Calculated properties

## α-AlF3(01-12) at its sixfold site, reaction Al* + 3 F* + 2 H2(g) → Al vacancy + AlH2F(g) + 2 HF(g) at a top Al atom (originally bonded to 6 F), 1.92 nm² cell
HSE06-D3(BJ)//r2SCAN+rVV10 results
remark: r2SCAN+rVV10 missed its lab check on which materials etch
overall reaction energy per atom removed: 8.41 eV